T′-La2PdO4
functional: r2SCAN
wavelength (dip in reflectance): 650 nm
reflectance (dip in reflectance): 12 %

BaAuIn2 (space group Cmcm)
functional: r2SCAN
wavelength (dip in reflectance): 460 nm
reflectance (dip in reflectance): 53 %

tetragonal Ge1 Pd5 Ti1 (space group P4/mmm, No. 123)
functional: r2SCAN
wavelength (dip in reflectance): 410 nm
reflectance (dip in reflectance): 60 %

AgIrBr6 (space group C2/m)
functional: r²SCAN+rVV10
wavelength (dip in reflectance): 600 nm
reflectance (dip in reflectance): 9 %

TaRu2Pd (space group P4/mmm)
functional: r2SCAN
wavelength (dip in reflectance): 740 nm
reflectance (dip in reflectance): 56 %

tetragonal Ga4 Sr1 Y1 (space group I-4m2, No. 119)
functional: r2SCAN
wavelength (dip in reflectance): 480 nm
reflectance (dip in reflectance): 42 %

SrAg2In2 (space group I4/mmm)
functional: r2SCAN
wavelength (dip in reflectance): 570 nm
reflectance (dip in reflectance): 63 %

monoclinic Ge4 Mo1 Ti1 (space group C2/m, No. 12)
functional: r2SCAN
wavelength (dip in reflectance): 540 nm
reflectance (dip in reflectance): 52 %

hexagonal Cu1 Zn3 (space group P6_3/mmc, No. 194)
functional: r2SCAN
wavelength (dip in reflectance): 660 nm
reflectance (dip in reflectance): 30 %

CaAuGa (space group P-6m2)
functional: r2SCAN
wavelength (dip in reflectance): 530 nm
reflectance (dip in reflectance): 49 %

CaYRh2As2 (space group P-3m1)
functional: r2SCAN
wavelength (dip in reflectance): 500 nm
reflectance (dip in reflectance): 45 %

rhombohedral Ag6 Al1 Mg8 (space group R-3, No. 148)
functional: r2SCAN
wavelength (dip in reflectance): 480 nm
reflectance (dip in reflectance): 60 %

hexagonal Cu3 Ga6 Y2 (space group P-62m, No. 189)
functional: r2SCAN
wavelength (dip in reflectance): 490 nm
reflectance (dip in reflectance): 50 %

Y5RhSe4 (space group I4/mmm)
functional: r2SCAN
wavelength (dip in reflectance): 530 nm
reflectance (dip in reflectance): 19 %

rhombohedral Ba2 Pt6 Si1 Zn1 (space group R-3m, No. 166)
functional: r2SCAN
wavelength (dip in reflectance): 720 nm
reflectance (dip in reflectance): 49 %

hexagonal Ni1 P2 Ti6 (space group P-62m, No. 189)
functional: r2SCAN
wavelength (dip in reflectance): 420 nm
reflectance (dip in reflectance): 47 %

orthorhombic B1 Cu1 Pt2 (space group Cmcm, No. 63)
functional: r2SCAN
wavelength (dip in reflectance): 720 nm
reflectance (dip in reflectance): 51 %

trigonal Au1 Ir2 Mg6 (space group P-3m1, No. 164)
functional: r2SCAN
wavelength (dip in reflectance): 560 nm
reflectance (dip in reflectance): 52 %

CaMgRh (space group P-62m)
functional: r2SCAN
wavelength (dip in reflectance): 390 nm
reflectance (dip in reflectance): 53 %

Y2Co3Ru (space group P63/mmc)
functional: r2SCAN
wavelength (dip in reflectance): 520 nm
reflectance (dip in reflectance): 56 %

hexagonal Cu2 La2 Si1 Sn1 (space group P-6m2, No. 187)
functional: r2SCAN
wavelength (dip in reflectance): 480 nm
reflectance (dip in reflectance): 39 %

hexagonal Hf1 P4 Ru6 (space group P-6m2, No. 187)
functional: r2SCAN
wavelength (dip in reflectance): 540 nm
reflectance (dip in reflectance): 51 %

PtSc4Se2S (space group P2/m)
functional: r2SCAN
wavelength (dip in reflectance): 410 nm
reflectance (dip in reflectance): 21 %

Ru6Al5Si (space group Cmmm)
functional: r2SCAN
wavelength (dip in reflectance): 570 nm
reflectance (dip in reflectance): 20 %

Lu4B3C4 (space group P-1)
functional: r2SCAN
wavelength (dip in reflectance): 480 nm
reflectance (dip in reflectance): 29 %

rhombohedral N1 P3 S4 Y8 (space group R-3m, No. 166)
functional: r2SCAN
wavelength (dip in reflectance): 590 nm
reflectance (dip in reflectance): 7 %

orthorhombic Br4 I2 Rb1 (space group Fddd, No. 70)
functional: r²SCAN+rVV10
wavelength (dip in reflectance): 520 nm
reflectance (dip in reflectance): 12 %

monoclinic C2 F3 La6 N1 (space group C2/m, No. 12)
functional: r2SCAN
wavelength (dip in reflectance): 480 nm
reflectance (dip in reflectance): 18 %

hexagonal In3 Pd1 Ru2 Sc3 (space group P-62m, No. 189)
functional: r2SCAN
wavelength (dip in reflectance): 420 nm
reflectance (dip in reflectance): 48 %

orthorhombic Al2 Ga1 Zn5 (space group Pbam, No. 55)
functional: r2SCAN
wavelength (dip in reflectance): 580 nm
reflectance (dip in reflectance): 77 %

orthorhombic Ir2 Si2 Sr1 (space group Fddd, No. 70)
functional: r2SCAN
wavelength (dip in reflectance): 560 nm
reflectance (dip in reflectance): 31 %

tetragonal Bi2 Na2 O1 Sc2 (space group I4/mmm, No. 139)
functional: r2SCAN
wavelength (dip in reflectance): 600 nm
reflectance (dip in reflectance): 28 %